Q: What does r2SCAN+rVV10 give for a surface O atom (bonded to 2 Si, and to Hf of the adsorbate; 0.5 Å below the adsorbate-free surface's top heavy atom) beside intact adsorbed Hf(NEtMe)4 on dehydrated amorphous SiO2 with strained, exposed Si sites and 1.4 free OH/nm² (surface coverage 0.69 nm⁻²) (remark: one small patch, and a learned potential made the glass; the surface is metastable, as it has a lower form; at best metastable, as a reacted form is lower)?
A: The d_min(O–Si) is 1.65 Å, the longest O–Si bond length is 1.91 Å and the r(O_surf–Hf_ads) is 2.28 Å.